Simulation summary

EtI adsorbed on β-Si3N4(0001) with 6.0 NH2 and 6.0 NH per nm², molecular adsorption, coverage 0.67 nm⁻² / r²SCAN+rVV10 / net Bader charge of the adsorbate -0.01 e / ΔE_vac on adsorption 0.28 eV
Ir(CO)2 adsorbate on Ir(111) / rev-vdW-DF2 / net Bader charge of the adsorbate 0.11 e / ΔΦ upon adsorption (1 adsorbate per 1.03 nm²) 0.03 eV / top harmonic vibrational frequency of the adsorbed species 2027 cm-1
MoOI3 on the (110) surface of molybdenum precovered with 8.0 oxygen atoms per nm², surface cell area 1.12 nm² / rev-vdW-DF2 (remark: the layer rearranges into a higher form than its reference, and a lower one may exist) / net Bader charge of the adsorbate -1.30 e / adsorption-induced work function shift Δφ -0.47 eV / top harmonic vibrational frequency of the adsorbed species 511 cm-1
B2 adsorbate on Ru(10-15) / rev-vdW-DF2 (remark: some starts fell apart, so it may be short-lived) / net Bader charge of the adsorbate -0.16 e / ΔΦ upon adsorption (1 adsorbate per 1.35 nm²) 0.09 eV / top harmonic vibrational frequency of the adsorbed species 1012 cm-1
CCHCHCHC adsorbed on Si-terminated Mo3Si(110) / rev-vdW-DF2 / net Bader charge of the adsorbate -2.24 e / ΔΦ upon adsorption (1 adsorbate per 1.35 nm²) -0.32 eV / top harmonic vibrational frequency of the adsorbed species 3077 cm-1
HF adsorbed on silicon (100)-(2×1) with one NH2 and one H on every dimer, the NH2 groups lined up on the same side of the row, molecular adsorption, coverage 0.85 nm⁻² / r²SCAN+rVV10 / net Bader charge of the adsorbate -0.10 e / ΔE_vac on adsorption 0.38 eV
Mo(NtBu)2(NMe2)2 adsorbed on bare Co(0001), molecular adsorption, coverage 0.68 nm⁻² / r²SCAN+rVV10 (remark: partly dissociated, with a bond stretched by over 18%) / net Bader charge of the adsorbate -0.81 e / ΔWF on adsorption -1.55 eV / adsorbate magnetic moment, Hirshfeld spin analysis, magnitude 0.36 μB
N2H4 adsorbed on α-cristobalite SiO2(101) with 2.4 OSiMe3 and 2.4 OH per nm², coverage 0.61 per nm², intact / r²SCAN+rVV10 (remark: one of several forms of this termination) / net Bader charge of the adsorbate 0.07 e / ΔE_vac on adsorption -0.03 eV
MoO2(HCl)NCl adsorbed on the Mo/N-terminated (001) surface of β-Mo2N / rev-vdW-DF2 (remark: some starts fell apart, so it may be short-lived) / net Bader charge of the adsorbate -1.85 e / ΔΦ upon adsorption (1 adsorbate per 1.08 nm²) 0.55 eV / top harmonic vibrational frequency of the adsorbed species 2603 cm-1
RuCp2 adsorbed on fluorinated monoclinic HfO2(-111), with 18.3 F per nm², molecular adsorption, coverage 0.76 nm⁻² / r²SCAN+rVV10 (remark: the surface is metastable, as it has a lower form) / net Bader charge of the adsorbate 0.06 e / ΔE_vac on adsorption -0.33 eV
TiCpCl adsorbed on Si-terminated C49-TiSi2(021) (axes a < c < b) / rev-vdW-DF2 (remark: the surface itself rearranges) / net Bader charge of the adsorbate 0.24 e / ΔΦ upon adsorption (1 adsorbate per 1.36 nm²) -0.48 eV / top harmonic vibrational frequency of the adsorbed species 3151 cm-1
Ti(OiPr)4 adsorbed on bare cubic TaN(100), distorted, molecular adsorption, coverage 0.65 nm⁻² / r²SCAN+rVV10 (remark: the thin slab distorts; the surface is metastable, as it has a lower form) / net Bader charge of the adsorbate -1.03 e / ΔWF on adsorption -0.90 eV
CH3CH2C(O)CHCHCHCH adsorbate on Rh(111) / rev-vdW-DF2 / net Bader charge of the adsorbate -0.60 e / ΔΦ upon adsorption (1 adsorbate per 1.01 nm²) -1.01 eV / top harmonic vibrational frequency of the adsorbed species 3027 cm-1
SiH2Br(ads) on Si-terminated WSi2(112), tetragonal phase / rev-vdW-DF2 / net Bader charge of the adsorbate -0.08 e / ΔΦ upon adsorption (1 adsorbate per 1.24 nm²) 0.12 eV / top harmonic vibrational frequency of the adsorbed species 2148 cm-1
Ti(C6H6)(NH3)* on N/Ti-terminated TiN(100) / rev-vdW-DF2 / net Bader charge of the adsorbate 0.26 e / ΔΦ upon adsorption (1 adsorbate per 1.07 nm²) -0.13 eV / top harmonic vibrational frequency of the adsorbed species 3424 cm-1
CH3N(CH2)CH2CH2N(CH3)CH3* on Co/Si-terminated CoSi(100) / rev-vdW-DF2 / net Bader charge of the adsorbate -0.50 e / ΔΦ upon adsorption (1 adsorbate per 1.17 nm²) -1.39 eV / top harmonic vibrational frequency of the adsorbed species 3039 cm-1